[DFT-LDA] Ti₂Ni₂Sn [P4₂/mnm], (1 0 0)-oriented surface, film thickness 10.1 Å: density of states within about 0.2 eV of the Fermi level = 0.809 states/eV per atom
[r2SCAN+SOC] MgY3Ag4 [P4/mmm], neutral Mg vacancy, 32-atom cell: density of states within about 0.4 eV of the Fermi level = 0.695 states/eV per atom
[BEEF-vdW] ordered PtS₀.₅Se₁.₅ [Cm], 2D sheet, number of layers: 1 (remark: doubtful): ionization potential = 6.16 eV
[AM05] β-silver gallate, substitutional cadmium on the gallium site (Cd_{Ga}), substituted fraction x = 1/8 (remark: doubtful): net spin moment of the cell = 0.000 μB, largest spin moment on one atom = 0.000 μB
[HSE12+SOC] Au₃Cu₂Ge [P4/mmm], (1 1 0)-oriented surface, film thickness 6.6 Å: density of states within about 0.2 eV of the Fermi level = 0.319 states/eV per atom
[BLYP] Na2S2O7 [P-1], neutral O vacancy (site 7 of 7), 44-atom cell, from the pure elements (remark: doubtful: it includes the strain energy of another functional's geometry): formation energy = 1.84 eV
[PET-OMat-S (machine-learned potential)] Sc₃Ni₇P₄ [C2/m], neutral nickel vacancy defect (Vac_{Ni}) (site 4 of 4), 28-atom cell, μ_i = μ_i(pure element): formation energy = 1.27 eV
[DFT-LDA] ZrIr4Sn6 [I-42m], (001) surface, 9.6 Å film: calculated band gap = 0.00 eV
[optPBE-vdW] κ-Co₃AlC [Pm3̄m], neutral carbon vacancy defect (Vac_{C}), calculated in a cell of 35 atoms: density of states within about 0.4 eV of the Fermi level = 0.733 states/eV per atom, spin polarisation near the Fermi level = -10.82 %, net spin moment of the cell = 3.99 μB, largest spin moment on one atom = 0.391 μB
[DFT-LDA] Mg2SiGeP2As2 [C2] (remark: doubtful: it includes the strain energy of another functional's geometry): formation energy = -0.32 eV per atom
[MN15-L] Zr2GaC [R-3m], Cd substituting for Ga, 25% Cd: density of states within about 0.4 eV of the Fermi level = 0.415 states/eV per atom
[MS0] Al₇P₅As₂ [R3m], neutral arsenic vacancy defect (Vac_{As}) (site 1 of 2), calculated in a cell of 56 atoms (remark: doubtful): net spin moment of the cell = 1 μB